{"compound": "intermetallic TiIr2Zn", "space_group": "Fm-3m, no. 225", "method": "r2SCAN", "formation energy from the elements [eV/atom]": -0.80}
{"compound": "Rb2Ni3SbO8", "space_group": "P-1, no. 2", "method": "r²SCAN+U", "formation energy from the elements [eV/atom]": -1.38}
{"compound": "Ba2Y3Te4F2", "space_group": "P-3m1, no. 164", "method": "r²SCAN+rVV10", "formation energy from the elements [eV/atom]": -2.35}
{"compound": "LaTcO5 (lanthanum technetium oxide)", "space_group": "Cc, no. 9", "method": "r2SCAN", "formation energy from the elements [eV/atom]": -2.26}
{"compound": "FeNiB2 (iron nickel boride)", "space_group": "Pmc21, no. 26", "method": "revTPSS", "formation energy from the elements [eV/atom]": -0.38}
{"compound": "Hf3Co2Cu2Bi4", "space_group": "P-4m2", "method": "r2SCAN", "formation energy from the elements [eV/atom]": -0.17}
{"compound": "MgAl3SiP5", "space_group": "C222, no. 21", "method": "r²SCAN+rVV10", "formation energy from the elements [eV/atom]": -0.61}
{"compound": "Zn2VN3 (zinc vanadium nitride)", "space_group": "Imm2, no. 44", "method": "r2SCAN", "formation energy from the elements [eV/atom]": -0.59}
{"compound": "Zn2Be3Si5N10", "space_group": "Pna21, no. 33", "method": "HSE06", "formation energy from the elements [eV/atom]": -1.11}
{"compound": "WBSe3", "space_group": "R-3m, no. 166", "method": "r²SCAN+rVV10", "formation energy from the elements [eV/atom]": -0.46}
{"compound": "Al4Si3O12", "space_group": "I-42d, no. 122", "method": "r2SCAN", "formation energy from the elements [eV/atom]": -3.16}
{"compound": "CsRb3Hf4Ge3O16", "space_group": "P1, no. 1", "method": "r²SCANh", "formation energy from the elements [eV/atom]": -2.75}
{"compound": "LiLu2CH3", "space_group": "P63/mmc", "method": "r2SCAN", "formation energy from the elements [eV/atom]": -0.59}
{"compound": "Mg5Al16O3", "space_group": "I4/mmm", "method": "r2SCAN", "formation energy from the elements [eV/atom]": -0.67}
{"compound": "AcSbSe3", "space_group": "P21/c, no. 14", "method": "r²SCANh", "formation energy from the elements [eV/atom]": -1.37}
{"compound": "lead scandium antimonate (Pb2ScSbO6)", "space_group": "Pa-3, no. 205", "method": "r2SCAN", "formation energy from the elements [eV/atom]": -2.04}
{"compound": "NaScTi2O6 (sodium scandium titanium oxide)", "space_group": "C2/c, no. 15", "method": "r2SCAN", "formation energy from the elements [eV/atom]": -3.26}
{"compound": "CsInO2 (cesium indium oxide)", "space_group": "I-42d, no. 122", "method": "r²SCAN+rVV10", "formation energy from the elements [eV/atom]": -1.73}
{"compound": "Sc2WO6", "space_group": "P321", "method": "HSE06", "formation energy from the elements [eV/atom]": -3.05}
{"compound": "Ta2V4O9", "space_group": "P-3c1", "method": "r²SCAN+U", "formation energy from the elements [eV/atom]": -2.64}
{"compound": "Rb2HgGe", "space_group": "Cmcm", "method": "r2SCAN", "formation energy from the elements [eV/atom]": -0.23}
{"compound": "CaAg2Si2 (calcium silver silicide)", "space_group": "P4/nmm, no. 129", "method": "r2SCAN", "formation energy from the elements [eV/atom]": -0.15}
{"compound": "rubidium disilicate (Rb2Si2O5)", "space_group": "C2/c, no. 15", "method": "PBEsol", "formation energy from the elements [eV/atom]": -2.55, "measured": "Rb2Si2O5 (phase not stated): formation enthalpy = -564.7 kcal/mol (single crystal, 298 K)"}
{"compound": "intermetallic MgIrIn", "space_group": "P42/mmc, no. 131", "method": "r2SCAN", "formation energy from the elements [eV/atom]": -0.41}
{"compound": "IrZnAs (iridium zinc arsenide)", "space_group": "C2/m, no. 12", "method": "r2SCAN", "formation energy from the elements [eV/atom]": -0.23}
{"compound": "Li3Sr2NbP4 (lithium strontium niobium phosphide)", "space_group": "P-3m1, no. 164", "method": "r2SCAN", "formation energy from the elements [eV/atom]": -1.04}
{"compound": "Cs3VTe4", "space_group": "P213", "method": "r²SCAN+rVV10", "formation energy from the elements [eV/atom]": -0.96}
{"compound": "Hf2W6Be6SiC12", "space_group": "C2/m", "method": "HSE06", "formation energy from the elements [eV/atom]": -0.23}
{"compound": "Ra3Bi4O12 (radium bismuth oxide)", "space_group": "P4/mmm, no. 123", "method": "r2SCAN", "formation energy from the elements [eV/atom]": -1.69}
{"compound": "Cd2SbI", "space_group": "Pna21, no. 33", "method": "r²SCAN+rVV10", "formation energy from the elements [eV/atom]": -0.27}
{"compound": "intermetallic U2Ni2In", "space_group": "P4/mbm, no. 127", "method": "r2SCAN", "formation energy from the elements [eV/atom]": -0.19}
{"compound": "Cu2Sn2Si3P6", "space_group": "I-42m, no. 121", "method": "r2SCAN", "formation energy from the elements [eV/atom]": -0.12}